Calculated properties

Within MACE-MPA-0 (machine-learned potential), ScBa2O4 (001) (space group I4/mmm, #139) (d_slab = 19.8 Å) is found to have a surface energy of 0.38 J/m².
Within DFT (PBEsol), a neutral indium vacancy (site 1 of 4) in GaIn2P2As (space group Pm, #6) (vs. pure elements, 24 atoms/cell) (remark: doubtful) is found to have a defect formation energy of 3.80 eV.
Within SOGGA, substitutional indium on the molybdenum site in A15 Mo3Si (space group Pm-3n, #223) (1/24 substitution) is found to have a density of states within about 0.4 eV of the Fermi level of 0.521 states/eV per atom.
Within DFT (r2SCAN), HfCu2S3 (100) (space group P2_1/m, #11) (d_slab = 6.0 Å) is found to have an electron affinity of 4.08 eV.
Substitutional chlorine on the carbon site (site 2 of 2) in Ti3Nb2HfC6 (space group C2/m, #12) (1/18 substitution) was studied in OFR2, where its density of states within about 0.4 eV of the Fermi level equals 0.283 states/eV per atom.
Substitutional iodine on the tellurium site (next to 1 Ag, 1 In and 2 Mn) in InMnAgTe3 (space group P1, #1) (1/18 substitution) was studied in DFT (r2SCAN), where its net spin moment of the cell equals 0.904 μB and its largest spin moment on one atom equals 4.485 μB.
tetragonal Heusler Rh2MnSb (100) (d_slab = 8.2 Å) was studied in hybrid DFT (HSE06) (remark: doubtful: it includes the strain energy of another functional's geometry), where its surface energy equals 1.39 J/m².
CuIrMg3 (010) (space group Cmcm, #63) (d_slab = 16.4 Å) was studied in DFT (r2SCAN), where its work function equals 2.98 eV.
Within DFT (r2SCAN), a neutral germanium vacancy (5-fold site) in Pt4La3Ge4 (space group Immm, #71) (vs. pure elements, 33 atoms/cell) is found to have a defect formation energy of 2.23 eV.
Within MACE-MPA-0 (machine-learned potential), a neutral silicon vacancy in Cu4Sc3Si2 (space group P-62m, #189) (vs. pure elements, 27 atoms/cell) is found to have a defect formation energy of 2.48 eV.
Within rVV10, an isolated sheet of Ta2PtS6 (space group C2/m, #12) (2-layer) is found to have a calculated band gap of 0.00 eV.
K4CdBi2 (space group R-3m) was studied in PET-MAD-S 1.6 (machine-learned potential), where its elastic constant C44 equals 1.61 GPa, its Poisson's ratio (Hill average) equals 0.311, its longitudinal speed of sound in a polycrystal equals 2.331 km/s, its transverse speed of sound in a polycrystal equals 1.222 km/s and its elastic Debye temperature equals 113.0 K.
In5CoSc (space group P4/mmm, #123) was studied in vdW-DF3-opt2, where its density of states within about 0.4 eV of the Fermi level equals 0.440 states/eV per atom.
Within hybrid DFT (HSE06), Sn substituting for Ge in CaPtGe (space group P31m) (1 in 9) is found to have a density of states within about 0.4 eV of the Fermi level of 0.342 states/eV per atom.
Cd2OS (space group Pmmn) was studied in MACE-MPA-0 (machine-learned potential), where its energy of formation equals -0.81 eV per atom.
Zr3Nb2HfGeSi2 (space group Amm2, #38) was studied in AM05, where its calculated band gap equals 0.00 eV.
Within hybrid DFT (HSE06), substitutional bismuth on the magnesium site in orthorhombic MgGeN2 (space group Pna2_1, #33) (1/8 substitution) is found to have a lattice constant a of 5.533 Å, a lattice constant b of 6.703 Å, a lattice constant c of 5.249 Å, a mean distance from the doped site to its 4 nearest neighbours of 2.448 Å and a change in volume per atom of 4.032 %.
AuPt5V4 (space group P4/mmm, #123) was studied in hybrid DFT (HSE06), where its calculated band gap equals 0.00 eV.
Within DFT (PBEsol), substitutional silicon on the indium site in In2Ba4O (space group I4_1/amd, #141) (1/8 substitution) is found to have a density of states within about 0.4 eV of the Fermi level of 0.447 states/eV per atom.
A thin film exposing the (100) face of Ag6Pt5 (thickness ≈ 9 Å, indexed as {211} in the underlying cubic cell, Au substituted for the outermost Pt) was studied in HSE03, where its density of states within about 0.2 eV of the Fermi level equals 0.313 states/eV per atom.
TaHf5C6 (010) (space group C2/m, #12) (d_slab = 4.9 Å) was studied in DFT (PBEsol), where its surface energy equals 3.88 J/m².
Within DFT (r2SCAN), CoRh2Ir8 (001) (space group C2/m, #12) (d_slab = 11.6 Å) is found to have a work function of 4.88 eV.
Within DFT (r2SCAN), Bi substituting for Hg in cinnabar-type HgSe (space group P3221) (1 in 12) is found to have a substitution energy of 0.76 eV.
Within SevenNet-0 (machine-learned potential), MoW2Ta3 (space group Cmmm, #65) is found to have a shear modulus (Hill average) of 44.67 GPa, a Young's modulus (Hill average) of 126.3 GPa and a Poisson's ratio (Hill average) of 0.414.